Computed values

Q: What does TASK give for V_As near the Al$_2$O$_3$/As-terminated In$_{0.5}$Ga$_{0.5}$As(001) interface (top interface Al$_2$O$_3$/In$_{0.5}$Ga$_{0.5}$As(001) with As termination, no. 1, 1.1 Å on the In$_{0.5}$Ga$_{0.5}$As side) (remark: one site in one model; a metastable level in HSE06; the same calculation in HSE06 missed its lab check)?
A: The thermodynamic charge-state transition energy (+3/+2) from the valence band top of In$_{0.5}$Ga$_{0.5}$As is 0.24 eV.

Q: What does HISS give for V_P near the interface of pseudomorphic In$_{0.5}$Ga$_{0.5}$As on InP(001) (2.3 Å into the InP from interface 1, site bonded to 4 In) (remark: one site in one model; one charge is only metastable; the same calculation in HSE06 missed its lab check)?
A: The thermodynamic charge-state transition energy (+3/+1) from the valence band top of In$_{0.5}$Ga$_{0.5}$As is -0.05 eV, the thermodynamic charge-state transition energy (+2/+1) from the valence band top of In$_{0.5}$Ga$_{0.5}$As is -0.24 eV and the thermodynamic charge-state transition energy (+1/0) from the valence band top of In$_{0.5}$Ga$_{0.5}$As is 0.89 eV.